Relaxed structures from a DFT study of interstitial Si at the Si core of the Lomer edge dislocation in SiC (F-43m)

They can include metastable forms and reference structures, such as a clean host or a free molecule. Learned potentials proposed many of the starting structures, and made any amorphous part.

The defect in the dipole's cell (C280Si281, charge +2), relaxed in r2SCAN:
561
Lattice="15.3561 -15.482 -1.5404 15.3562 15.482 1.5401 0 0 12.3218" pbc="T T T"
Si 15.262 -13.836 0.001
C 13.889 -12.655 0
C 16.909 -12.731 0.002
Si 15.737 -9.398 0
Si 18.817 -9.444 0
Si 12.731 -9.319 -0.001
Si 9.727 -9.207 -0.001
C 14.272 -8.264 -0.001
C 17.311 -8.31 0
C 20.427 -8.35 -0.005
C 8.188 -8.191 -0.001
C 11.267 -8.205 -0.001
Si 6.647 -5.164 -0.002
Si 9.725 -5.163 -0.003
Si 12.737 -5.075 -0.003
Si 15.742 -5.001 -0.003
Si 18.826 -4.952 -0.001
Si 21.968 -4.877 0
Si 25.117 -4.876 -0.001
C 8.185 -4.173 -0.002
C 5.171 -4.064 -0.002
C 11.196 -4.057 -0.004
C 14.177 -3.921 -0.007
C 17.225 -3.87 -0.002
C 20.345 -3.797 0
C 26.739 -3.796 -0.001
C 23.542 -3.696 0
Si 7.003 -1.05 0.001
Si 9.346 -1.031 -0.001
Si 4.08 -0.747 -0.022
Si 12.262 -0.72 -0.02
Si 1.072 -0.61 0
Si 15.288 -0.602 -0.004
Si 18.376 -0.524 -0.001
Si 28.704 -0.527 0
Si 21.558 -0.367 0
Si 25.525 -0.368 0
C 8.723 2.292 1.329
C 15.018 -14.922 1.541
Si 14.053 -11.568 1.541
Si 17.086 -11.64 1.544
C 18.742 -10.563 1.542
C 15.647 -10.489 1.541
C 12.668 -10.372 1.54
Si 8.187 -7.182 1.539
Si 11.27 -7.186 1.539
Si 14.284 -7.197 1.54
Si 17.324 -7.197 1.54
Si 20.431 -7.196 1.54
Si 23.544 -7.19 1.543
C 6.64 -6.173 1.54
C 9.733 -6.172 1.539
C 12.776 -6.117 1.539
C 15.791 -6.09 1.539
C 18.868 -6.08 1.54
C 21.988 -6.037 1.542
Si 8.183 -3.177 1.537
Si 5.228 -3.032 1.538
Si 11.13 -3.021 1.535
Si 14.07 -2.848 1.532
Si 17.116 -2.771 1.539
Si 20.266 -2.671 1.54
Si 26.815 -2.671 1.54
Si 23.541 -2.538 1.541
C 6.758 -2.055 1.538
C 9.598 -2.041 1.534
C 3.87 -1.809 1.53
C 12.48 -1.79 1.524
C 15.489 -1.687 1.537
C 18.575 -1.621 1.539
C 28.503 -1.623 1.54
C 21.778 -1.485 1.54
C 25.303 -1.486 1.54
Si 10.484 1.353 1.508
Si 2.924 1.555 1.545
Si 13.438 1.576 1.538
Si 16.464 1.651 1.539
C 7.591 1.796 1.542
Si 19.459 1.754 1.54
Si 27.626 1.752 1.54
Si 22.258 2.085 1.54
Si 24.828 2.084 1.54
C 4.655 2.635 1.547
C 11.744 2.662 1.534
C 14.826 2.755 1.538
C 17.842 2.828 1.539
C 20.709 3.05 1.54
C 26.377 3.05 1.54
C 23.543 3.323 1.54
Si 6.616 5.99 1.528
Si 9.783 6.01 1.522
Si 12.925 6.047 1.537
Si 15.998 6.085 1.539
Si 19.001 6.163 1.539
Si 22.005 6.275 1.539
C 8.193 7.123 1.538
C 11.319 7.147 1.533
C 14.427 7.177 1.539
C 17.461 7.218 1.539
C 20.465 7.277 1.539
Si 18.987 10.401 1.538
Si 12.903 10.531 1.539
Si 15.983 10.477 1.537
C 14.501 11.61 1.539
C 17.544 11.552 1.534
Si 5.822 1.226 1.555
C 10.62 0.304 3.045
Si 15.269 -13.834 3.081
C 13.891 -12.655 3.081
C 16.915 -12.733 3.082
Si 15.735 -9.398 3.082
Si 18.811 -9.443 3.086
Si 12.73 -9.319 3.08
Si 9.726 -9.207 3.08
C 14.27 -8.264 3.08
C 17.307 -8.308 3.082
C 20.418 -8.345 3.086
C 8.187 -8.191 3.08
C 11.267 -8.204 3.08
Si 6.647 -5.162 3.08
Si 9.725 -5.161 3.079
Si 12.737 -5.074 3.079
Si 15.741 -5 3.08
Si 18.826 -4.952 3.082
Si 21.967 -4.877 3.083
Si 25.116 -4.876 3.083
C 8.185 -4.17 3.078
C 5.171 -4.061 3.082
C 11.196 -4.054 3.077
C 14.177 -3.919 3.078
C 17.225 -3.87 3.08
C 20.344 -3.797 3.081
C 26.738 -3.797 3.081
C 23.541 -3.697 3.082
Si 6.986 -1.046 3.074
Si 9.356 -1.023 3.062
Si 4.041 -0.773 3.091
Si 12.289 -0.735 3.066
Si 1.058 -0.613 3.083
Si 15.299 -0.604 3.08
Si 18.38 -0.525 3.08
Si 28.698 -0.527 3.081
Si 21.559 -0.367 3.081
Si 25.523 -0.368 3.081
C 5.668 0.229 3.096
C 2.709 0.474 3.084
C 13.639 0.491 3.077
C 16.7 0.564 3.079
C 19.779 0.667 3.08
C 27.302 0.666 3.08
C 22.726 1.068 3.08
C 24.357 1.067 3.08
Si 4.844 3.736 3.091
Si 11.544 3.75 3.084
Si 14.648 3.846 3.08
Si 17.678 3.915 3.08
Si 20.617 4.1 3.08
Si 26.47 4.1 3.08
Si 23.543 4.287 3.08
C 6.563 4.838 3.068
C 9.831 4.852 3.062
C 12.998 4.93 3.08
C 16.086 4.996 3.08
C 19.064 5.111 3.08
C 22.016 5.272 3.08
C 25.071 5.272 3.08
Si 11.304 8.293 3.08
Si 14.407 8.286 3.08
Si 17.445 8.283 3.08
Si 20.46 8.295 3.08
C 9.743 9.446 3.081
C 12.863 9.405 3.08
C 15.938 9.391 3.08
C 18.952 9.362 3.08
Si 17.644 12.622 3.075
Si 14.605 12.707 3.08
C 16.228 13.787 3.08
Si 8.204 3.918 3.215
C 15.037 -14.918 4.622
Si 14.057 -11.568 4.621
Si 17.096 -11.639 4.623
C 18.743 -10.564 4.623
C 15.651 -10.491 4.622
C 12.669 -10.373 4.62
Si 8.187 -7.182 4.62
Si 11.27 -7.186 4.62
Si 14.284 -7.197 4.621
Si 17.322 -7.197 4.623
Si 20.427 -7.194 4.631
Si 23.542 -7.191 4.633
C 6.641 -6.172 4.62
C 9.733 -6.171 4.619
C 12.775 -6.116 4.619
C 15.79 -6.089 4.621
C 18.866 -6.078 4.624
C 21.986 -6.036 4.625
Si 8.186 -3.17 4.616
Si 5.235 -3.026 4.623
Si 11.128 -3.013 4.615
Si 14.067 -2.843 4.621
Si 17.115 -2.771 4.621
Si 20.265 -2.671 4.622
Si 26.816 -2.671 4.622
Si 23.541 -2.537 4.622
C 6.765 -2.045 4.62
C 9.598 -2.029 4.609
C 3.874 -1.808 4.64
C 12.476 -1.781 4.621
C 15.489 -1.687 4.621
C 18.575 -1.621 4.621
C 28.505 -1.623 4.622
C 21.778 -1.485 4.621
C 25.304 -1.485 4.621
Si 5.947 1.292 4.618
Si 10.401 1.315 4.612
Si 2.952 1.568 4.623
Si 13.412 1.577 4.62
Si 16.456 1.651 4.62
Si 19.456 1.754 4.62
Si 27.628 1.753 4.62
Si 22.257 2.084 4.62
Si 24.828 2.084 4.62
Si 8.179 2.161 4.588
C 4.67 2.637 4.625
C 11.697 2.647 4.618
C 14.81 2.753 4.619
C 17.837 2.828 4.62
C 20.707 3.049 4.62
C 26.377 3.049 4.62
C 23.543 3.322 4.62
Si 12.922 6.044 4.624
Si 15.996 6.085 4.621
Si 19 6.163 4.62
Si 22.004 6.275 4.62
C 8.188 7.122 4.628
C 11.315 7.143 4.623
C 14.424 7.177 4.621
C 17.46 7.218 4.621
C 20.464 7.277 4.62
Si 18.987 10.403 4.621
Si 12.901 10.531 4.622
Si 15.983 10.478 4.622
C 14.499 11.61 4.621
C 17.544 11.555 4.622
Si 6.601 5.996 4.655
Si 9.778 6.003 4.654
Si 15.29 -13.831 6.161
C 13.904 -12.656 6.161
C 16.949 -12.733 6.162
Si 15.737 -9.399 6.162
Si 18.815 -9.443 6.166
Si 12.731 -9.319 6.16
Si 9.727 -9.207 6.16
C 14.271 -8.264 6.161
C 17.308 -8.309 6.163
C 20.42 -8.346 6.172
C 8.187 -8.192 6.159
C 11.267 -8.205 6.16
Si 6.649 -5.161 6.159
Si 9.725 -5.159 6.158
Si 12.736 -5.072 6.158
Si 15.74 -4.999 6.162
Si 18.825 -4.952 6.165
Si 21.966 -4.876 6.165
Si 25.117 -4.875 6.164
C 8.188 -4.168 6.157
C 5.174 -4.062 6.162
C 11.195 -4.052 6.156
C 14.176 -3.918 6.162
C 17.224 -3.87 6.163
C 20.344 -3.796 6.163
C 26.74 -3.795 6.162
C 23.541 -3.696 6.163
Si 7.017 -1.039 6.164
Si 9.35 -1.031 6.159
Si 4.109 -0.726 6.181
Si 12.255 -0.714 6.174
Si 1.083 -0.605 6.163
Si 15.284 -0.599 6.161
Si 18.374 -0.524 6.161
Si 28.708 -0.525 6.161
Si 21.557 -0.367 6.161
Si 25.526 -0.367 6.161
C 5.79 0.311 6.194
C 10.577 0.32 6.181
C 2.751 0.49 6.165
C 13.617 0.497 6.16
C 16.689 0.566 6.16
C 19.774 0.668 6.161
C 27.31 0.667 6.161
C 22.726 1.067 6.16
C 24.358 1.067 6.161
Si 4.871 3.754 6.17
Si 11.502 3.76 6.164
Si 14.632 3.846 6.16
Si 17.672 3.915 6.16
Si 20.615 4.099 6.16
Si 26.471 4.099 6.16
Si 23.543 4.287 6.16
C 6.563 4.821 6.186
C 9.809 4.823 6.18
C 12.987 4.923 6.159
C 16.079 4.993 6.16
C 19.06 5.109 6.16
C 22.015 5.271 6.16
C 25.071 5.271 6.16
Si 11.303 8.293 6.169
Si 14.407 8.286 6.162
Si 17.444 8.283 6.161
Si 20.46 8.295 6.16
C 9.742 9.447 6.164
C 12.863 9.406 6.162
C 15.937 9.391 6.162
C 18.952 9.362 6.161
Si 17.648 12.624 6.17
Si 14.608 12.709 6.163
C 16.231 13.788 6.164
Si 8.184 3.707 6.296
C 15.048 -14.916 7.702
Si 14.062 -11.568 7.701
Si 17.106 -11.638 7.702
C 18.752 -10.567 7.704
C 15.656 -10.493 7.702
C 12.672 -10.374 7.7
Si 8.188 -7.183 7.699
Si 11.27 -7.186 7.699
Si 14.284 -7.197 7.7
Si 17.324 -7.198 7.703
Si 20.431 -7.198 7.707
Si 23.544 -7.196 7.702
C 6.643 -6.173 7.699
C 9.733 -6.171 7.698
C 12.775 -6.116 7.699
C 15.791 -6.09 7.701
C 18.868 -6.08 7.706
C 21.988 -6.038 7.705
Si 8.187 -3.174 7.699
Si 5.242 -3.026 7.702
Si 11.128 -3.018 7.699
Si 14.061 -2.84 7.704
Si 17.111 -2.768 7.702
Si 20.264 -2.669 7.702
Si 26.82 -2.669 7.702
Si 23.541 -2.536 7.702
C 6.766 -2.05 7.701
C 9.603 -2.043 7.698
C 3.898 -1.79 7.713
C 12.47 -1.781 7.707
C 15.481 -1.683 7.701
C 18.571 -1.619 7.701
C 28.512 -1.62 7.702
C 21.777 -1.484 7.702
C 25.307 -1.484 7.701
Si 6.18 1.416 7.704
Si 10.191 1.422 7.695
Si 3.011 1.579 7.702
Si 13.36 1.585 7.697
Si 16.438 1.653 7.699
Si 19.449 1.754 7.7
Si 27.636 1.754 7.701
Si 22.256 2.084 7.701
Si 24.83 2.084 7.7
C 8.19 2.413 7.741
C 4.754 2.648 7.705
C 11.619 2.654 7.698
C 14.78 2.753 7.699
C 17.826 2.827 7.7
C 20.704 3.048 7.7
C 26.381 3.048 7.701
C 23.543 3.322 7.7
Si 6.601 5.973 7.722
Si 9.775 5.978 7.715
Si 12.916 6.043 7.701
Si 15.993 6.084 7.701
Si 18.999 6.162 7.7
Si 22.004 6.275 7.7
C 8.187 7.115 7.708
C 11.311 7.142 7.707
C 14.422 7.175 7.701
C 17.458 7.216 7.701
C 20.464 7.276 7.7
Si 18.99 10.403 7.702
Si 12.904 10.533 7.703
Si 15.985 10.479 7.704
C 14.503 11.611 7.703
C 17.547 11.554 7.708
Si 15.286 -13.832 9.242
C 13.903 -12.656 9.241
C 16.947 -12.733 9.243
Si 15.74 -9.399 9.24
Si 18.821 -9.447 9.243
Si 12.732 -9.32 9.24
Si 9.727 -9.207 9.24
C 20.433 -8.361 9.248
C 14.273 -8.265 9.24
C 17.313 -8.312 9.243
C 8.188 -8.192 9.239
C 11.268 -8.205 9.239
Si 6.65 -5.164 9.24
Si 9.725 -5.162 9.239
Si 12.736 -5.074 9.24
Si 15.741 -5 9.241
Si 18.825 -4.951 9.242
Si 21.967 -4.876 9.242
Si 25.118 -4.874 9.241
C 8.187 -4.172 9.24
C 5.175 -4.064 9.24
C 11.196 -4.056 9.239
C 14.177 -3.921 9.24
C 17.223 -3.869 9.241
C 20.344 -3.795 9.242
C 26.741 -3.795 9.241
C 23.542 -3.695 9.242
Si 7.031 -1.044 9.24
Si 9.337 -1.034 9.237
Si 4.14 -0.708 9.241
Si 12.224 -0.694 9.236
Si 1.096 -0.602 9.242
Si 15.273 -0.596 9.239
Si 18.37 -0.523 9.241
Si 28.713 -0.524 9.241
Si 21.556 -0.367 9.241
Si 25.528 -0.367 9.241
C 5.871 0.36 9.244
C 10.496 0.371 9.236
C 2.775 0.497 9.242
C 13.595 0.505 9.238
C 16.679 0.568 9.24
C 19.77 0.669 9.241
C 27.315 0.668 9.241
C 22.726 1.067 9.241
C 24.359 1.067 9.241
Si 8.199 3.586 9.246
Si 4.89 3.757 9.243
Si 11.491 3.765 9.236
Si 14.626 3.847 9.239
Si 17.669 3.915 9.24
Si 20.614 4.099 9.24
Si 26.473 4.099 9.24
Si 23.544 4.286 9.24
C 9.793 4.792 9.241
C 12.984 4.922 9.239
C 16.076 4.991 9.24
C 19.059 5.108 9.24
C 22.015 5.271 9.24
C 25.072 5.271 9.24
Si 11.305 8.293 9.24
Si 14.407 8.286 9.24
Si 17.445 8.282 9.24
Si 20.462 8.295 9.24
C 9.743 9.447 9.243
C 12.865 9.407 9.242
C 15.938 9.389 9.241
C 18.954 9.361 9.24
Si 17.662 12.634 9.247
Si 14.616 12.712 9.242
C 16.245 13.795 9.243
C 6.593 4.778 9.251
C 15.031 -14.92 10.781
Si 14.058 -11.568 10.781
Si 17.098 -11.64 10.782
C 18.756 -10.568 10.786
C 15.654 -10.491 10.781
C 12.671 -10.373 10.781
Si 8.188 -7.184 10.78
Si 11.27 -7.187 10.78
Si 14.285 -7.198 10.78
Si 17.325 -7.198 10.781
Si 20.432 -7.197 10.779
Si 23.546 -7.191 10.776
C 6.641 -6.174 10.78
C 9.733 -6.173 10.779
C 12.776 -6.118 10.779
C 15.792 -6.092 10.78
C 18.869 -6.08 10.781
C 21.989 -6.037 10.781
Si 8.186 -3.175 10.78
Si 5.239 -3.03 10.779
Si 11.126 -3.019 10.779
Si 14.062 -2.841 10.775
Si 17.112 -2.769 10.78
Si 20.264 -2.67 10.782
Si 26.819 -2.67 10.781
Si 23.542 -2.537 10.782
C 6.764 -2.051 10.78
C 9.601 -2.039 10.782
C 3.891 -1.798 10.767
C 12.467 -1.779 10.769
C 15.481 -1.684 10.778
C 18.571 -1.62 10.781
C 28.51 -1.621 10.781
C 21.777 -1.484 10.782
C 25.306 -1.485 10.781
Si 6.141 1.397 10.789
Si 10.197 1.432 10.768
Si 3 1.573 10.783
Si 13.366 1.585 10.777
Si 16.441 1.653 10.78
Si 19.45 1.754 10.781
Si 27.635 1.753 10.782
Si 22.256 2.084 10.781
Si 24.83 2.084 10.781
C 8.243 2.425 10.788
C 4.746 2.645 10.786
C 11.63 2.656 10.777
C 14.784 2.753 10.78
C 17.828 2.827 10.781
C 20.705 3.048 10.781
C 26.381 3.048 10.781
C 23.543 3.322 10.781
Si 6.623 5.956 10.774
Si 9.779 5.982 10.757
Si 12.922 6.045 10.775
Si 15.995 6.084 10.779
Si 19.001 6.162 10.78
Si 22.005 6.275 10.78
C 8.193 7.111 10.783
C 11.315 7.139 10.778
C 14.425 7.176 10.779
C 17.46 7.217 10.78
C 20.465 7.276 10.78
Si 18.991 10.402 10.78
Si 12.905 10.534 10.78
Si 15.986 10.478 10.78
C 14.505 11.612 10.781
C 17.548 11.553 10.78
Si 8.268 3.714 12.16
C 5.753 0.287 12.289
C 10.558 0.34 12.289
C 2.737 0.483 12.321
C 13.618 0.498 12.317
C 16.691 0.566 12.32
C 19.775 0.668 12.321
C 27.307 0.667 12.321
C 22.726 1.068 12.321
C 24.358 1.067 12.321
Si 4.875 3.737 12.323
Si 11.537 3.764 12.307
Si 14.644 3.847 12.318
Si 17.676 3.915 12.321
Si 20.617 4.1 12.321
Si 26.472 4.1 12.321
Si 23.544 4.287 12.321
C 6.618 4.762 12.341
C 9.83 4.819 12.316
C 13.002 4.93 12.317
C 16.085 4.994 12.32
C 19.063 5.11 12.321
C 22.017 5.272 12.321
C 25.072 5.272 12.321
Si 11.306 8.294 12.315
Si 14.408 8.286 12.319
Si 17.445 8.282 12.32
Si 20.461 8.294 12.32
C 9.744 9.447 12.32
C 12.865 9.407 12.319
C 15.938 9.389 12.32
C 18.953 9.36 12.32
Si 17.657 12.629 12.315
Si 14.613 12.71 12.321
C 16.241 13.792 12.32
